First-principles data

Task: estimate the r2SCAN result for a neutral indium-site vacancy (VIn) in Ni-In compound Ni2In3 (#164) (Wyckoff position 2d (1/3, 2/3, 0.65), In-rich conditions).
Answer: formation energy without structural relaxation 2.37 eV

Task: estimate the HSE06 result for a cobalt interstitial defect (Co_i) in glassy Hf33.33O66.67 (mean value for the sites sampled) (remark: this method failed its lab check; a learned potential made the glass; the carrier often lies away from the defect).
Answer: charge-state transition level (4+/3+) referenced to the VBM 0.98 eV, charge-state transition level (4+/3+) under the CBM 4.68 eV, charge-state transition level (4+/2+) referenced to the VBM 1.04 eV and charge-state transition level (4+/2+) under the CBM 4.62 eV

Task: estimate the r²SCAN+SOC result for positive charge carriers (holes) in orthorhombic Sr2SiO4.
Answer: largest ratio of power factor to scattering time at 600 K 25 ×10¹⁰ W/(m K² s) and largest ratio of power factor to scattering time at 900 K 28 ×10¹⁰ W/(m K² s)

Task: estimate the r²SCAN+U result for CaZnFe(AsO4)2(O2) (#2).
Answer: theoretical minimum direct band gap 1.06 eV

Q: What does r²SCAN+rVV10 shifted to the HSE06 gap give for C22H32Cl2Cu2N6O10 (P-1)?
A: The optical absorption edge at 10 μm⁻¹ (direct transitions only) is 4.15 eV.

Task: estimate the r²SCAN+rVV10 shifted to the HSE06 gap result for C18H16Br2N4 (#14).
Answer: theoretical maximum power conversion efficiency of a 0.5 μm thick solar cell from direct absorption 4.1 %

Task: estimate the r2SCAN result for KZr2F8 (C2/m).
Answer: spin-wave stiffness 212 meV Å² and micromagnetic exchange constant 0.62 pJ/m

Q: What does HSE06+SOC give for positive charge carriers (holes) in HgGa4As4Se (#160)?
A: The maximum PF/τ at 600 K with a Seebeck coefficient of at least 100 μV/K in magnitude is 11 ×10¹⁰ W/(m K² s).